When a neutral Ga vacancy (site 2 of 6) in Ga8As3Sb5 in Amm2 (32-atom cell, from the pure elements) is calculated with r²SCAN+D3(BJ), the formation energy is 2.67 eV.

We ran MACE-MPA-0 (machine-learned potential) on ordered Hf<sub>0.8</sub>Zr<sub>0.2</sub>C in I4/m and found that its volume is 12.7 Å³ per atom.

When Zn4RuO6 in R-3c is calculated with v2-sregTM, the net magnetic moment is 0.18 μB per atom.

When the (100) facet of barium iron silicide BaFeSi<sub>3</sub> in I4mm (film thickness 12.7 Å) is calculated with r2SCAN, the density of states within about 0.2 eV of the Fermi level is 0.570 states/eV per atom, the spin polarisation near the Fermi level is -36.28 % and the largest spin moment on one atom is 2.611 μB.

When the (101) facet of Sr<sub>4</sub>Zn intermetallic in I4/m (film thickness 3.7 Å) is calculated with BEEF-vdW, the density of states within about 0.2 eV of the Fermi level is 1.275 states/eV per atom.

We ran HSE06 on the titanium iron antimonide Ti<sub>2</sub>Fe<sub>3</sub>Sb<sub>2</sub> in R3m and found that its theoretical widest gap near the Fermi level is 1.732 eV and its theoretical gap between filled and empty levels is 1.732 eV.

When a neutral Co vacancy (next to 6 Co and 6 Ru) in Ru3Co5 in Cmm2 (32-atom cell) is calculated with PBEsol, the density of states within about 0.4 eV of the Fermi level is 1.318 states/eV per atom, the spin polarisation near the Fermi level is 0.11 %, the net spin moment of the cell is 19.8 μB and the largest spin moment on one atom is 1.253 μB.

We ran r2SCAN on Si substituting for P (next to 4 In) in In4Al3P2As5 in Cm (1 in 6) and found that its lattice constant a is 7.171 Å, its lattice constant b is 4.140 Å, its lattice constant c is 23.98 Å, its mean distance from the doped site to its 4 nearest neighbours is 2.547 Å and its change in volume per atom is 0.277 %.

We ran RPA@PBEsol on HfFeNi<sub>4</sub> intermetallic in R3m (remark: doubtful: it includes the strain energy of another functional's geometry) and found that its formation energy is -0.26 eV per atom.

We ran SevenNet-l3i5 (machine-learned potential) on an Ir<sub>Mg</sub><sup>0</sup> center (next to 1 Cu, 2 Ir, 5 La and 4 Mg) in Mg<sub>4</sub>La<sub>2</sub>IrCu intermetallic in Amm2 (vs. pure elements, 24 atoms/cell) and found that its formation energy is -0.01 eV.

When a Ti<sub>i</sub><sup>0</sup> center in barium titanium niobium oxide Ba<sub>2</sub>TiNbO<sub>6</sub> in P4/mmm (30-atom supercell) is calculated with PBEsol, the density of states within about 0.4 eV of the Fermi level is 0.328 states/eV per atom.

When Au<sub>4</sub>ScSr<sub>2</sub>YZn<sub>4</sub> in C2/m is calculated with SevenNet-l3i5 (machine-learned potential), the formation energy is -0.63 eV per atom.

When the (11-20) surface of FePt2Au in R-3m (6.9 Å film) is calculated with PBEsol+DMFT, the theoretical band gap is 0.00 eV.

When a Cr<sub>V</sub> center in tantalum vanadium oxide TaVO<sub>5</sub> in Pnma (on 1 of 4 sublattice sites) is calculated with HSE06, the theoretical gap between filled and empty levels is 1.907 eV, the net spin moment of the cell is 1 μB and the largest spin moment on one atom is 0.813 μB.

When the (110) facet of Ca<sub>5</sub>Mg intermetallic in P4/mmm (film thickness 8.4 Å) is calculated with SevenNet-l3i5 (machine-learned potential), the surface energy is 0.32 J/m².

When Cd substituting for Ga in Cr3GaN in R-3m (1 in 7) is calculated with HSE06, the substitution energy is 1.55 eV.